Calculated properties

| crystal | symmetry | theory | calculated smallest direct gap [eV] |
|---|---|---|---|
| Na2TiTeO6 | #163 | DFT-HSE06 | 4.21 |